## cadmium-doped GaSb (F-43m) with a dopant concentration of 5.5×10²⁰ atoms/cm³ (3.12% of the gallium replaced), periodically repeated neutral impurities, r2SCAN+rVV10 lattice of the pure host
r2SCAN meta-GGA results
mean lattice strain Δa/a on cell relaxation: 0.155 %
dopant lattice expansion coefficient β = (Δa/a)/N: 2.82 Å³

## ZnO (P63mc) with Tl on 1.39% of the Zn sites (5.9×10²⁰ cm⁻³), periodic array of neutral dopants, at the undoped r2SCAN lattice
r2SCAN meta-GGA results
remark: not checked against measurements
mean lattice strain Δa/a on cell relaxation: 0.234 %
c-axis lattice strain upon cell relaxation: 0.287 %
strain normal to the c axis if the cell were allowed to relax: 0.207 %
dopant lattice expansion coefficient β = (Δa/a)/N: 3.98 Å³
theoretical ΔEg from dopant-induced strain only: -0.011 eV

## P63mc 4H-SiC with 6.25% Mn occupancy of the C sublattice (3.0×10²¹ cm⁻³), periodic array of neutral dopants, site beside 4 Si (hexagonal), at the undoped r2SCAN lattice, site symmetry m
r2SCAN meta-GGA results
remark: not checked against measurements; another form is close in energy, and other methods may prefer it
mean lattice strain Δa/a on cell relaxation: 0.757 %
c-axis lattice strain upon cell relaxation: 1.326 %
strain normal to the c axis if the cell were allowed to relax: 0.472 %
dopant lattice expansion coefficient β = (Δa/a)/N: 2.50 Å³
theoretical ΔEg from dopant-induced strain only: -0.042 eV

## Fd-3m diamond containing 1.4×10²¹ cm⁻³ of substitutional B (0.781% of all C sites), periodically doped with neutral impurities, r2SCAN cell parameters from before doping
r2SCAN meta-GGA results
mean lattice strain Δa/a on cell relaxation: 0.081 %
dopant lattice expansion coefficient β = (Δa/a)/N: 0.58 Å³

## cubic SrTiO3 (Pm-3m) doped with La on 3.7% of the Sr sites (6.2×10²⁰ cm⁻³), periodically doped with neutral impurities, r2SCAN cell parameters from before doping
r2SCAN meta-GGA results
remark: not checked against measurements; forms that distort the whole host were lower
mean lattice strain Δa/a on cell relaxation: 0.028 %
dopant lattice expansion coefficient β = (Δa/a)/N: 0.44 Å³
theoretical ΔEg from dopant-induced strain only: -0.002 eV

## 2H-MoS2 (P63/mmc) with Zr on 12.5% of the Mo sites (2.3×10²¹ cm⁻³), bulk layered crystal, periodic array of neutral dopants, at the undoped r2SCAN+rVV10 lattice
r2SCAN+rVV10 results
remark: not checked against measurements
mean lattice strain Δa/a on cell relaxation: 0.585 %
c-axis lattice strain upon cell relaxation: -1.662 %
strain normal to the c axis if the cell were allowed to relax: 1.709 %
dopant lattice expansion coefficient β = (Δa/a)/N: 2.54 Å³
theoretical ΔEg from dopant-induced strain only: -0.119 eV

## cadmium-doped InSb (F-43m) with a dopant concentration of 9.0×10²⁰ atoms/cm³ (6.25% of the indium replaced), periodically repeated neutral impurities, r2SCAN+rVV10 lattice of the pure host
r2SCAN meta-GGA results
remark: not checked against measurements
mean lattice strain Δa/a on cell relaxation: -0.112 %
dopant lattice expansion coefficient β = (Δa/a)/N: -1.25 Å³
theoretical ΔEg from dopant-induced strain only: 0.021 eV

## F-43m GaSb with [S_Sb] = 1.1×10²¹ cm⁻³ (6.25% of Sb sites), periodically repeated neutral impurities, r2SCAN+rVV10 lattice of the pure host
r2SCAN meta-GGA results
remark: rough, as the carriers share unlike valleys
mean lattice strain Δa/a on cell relaxation: -0.275 %
dopant lattice expansion coefficient β = (Δa/a)/N: -2.51 Å³

## heavily doped Si (Fd-3m) with Mg substituting for 1.56% of the host atoms (7.7×10²⁰ cm⁻³), periodically doped with neutral impurities, r2SCAN cell parameters from before doping
r2SCAN meta-GGA results
mean lattice strain Δa/a on cell relaxation: 0.292 %
dopant lattice expansion coefficient β = (Δa/a)/N: 3.77 Å³

## F-43m InP with [As_P] = 1.2×10²¹ cm⁻³ (6.25% of P sites), periodically repeated neutral impurities, r2SCAN+rVV10 lattice of the pure host
r2SCAN meta-GGA results
remark: not checked against measurements
mean lattice strain Δa/a on cell relaxation: 0.205 %
dopant lattice expansion coefficient β = (Δa/a)/N: 1.67 Å³
theoretical ΔEg from dopant-induced strain only: -0.036 eV

## InN:Ge (P6₃mc) with [Ge] = 4.5×10²⁰ cm⁻³ (1.39% of In sites), periodically doped with neutral impurities, r2SCAN cell parameters from before doping
r2SCAN meta-GGA results
remark: not checked against measurements
mean lattice strain Δa/a on cell relaxation: -0.112 %
c-axis lattice strain upon cell relaxation: -0.067 %
strain normal to the c axis if the cell were allowed to relax: -0.135 %
dopant lattice expansion coefficient β = (Δa/a)/N: -2.52 Å³

## F-43m BP with [O_P] = 1.3×10²¹ cm⁻³ (3.12% of P sites), r2SCAN cell size and shape kept as before doping, periodically spaced neutral dopants, local point group 3m
r2SCAN meta-GGA results
remark: not checked against measurements
mean lattice strain Δa/a on cell relaxation: -0.284 %
dopant lattice expansion coefficient β = (Δa/a)/N: -2.12 Å³
theoretical ΔEg from dopant-induced strain only: -0.012 eV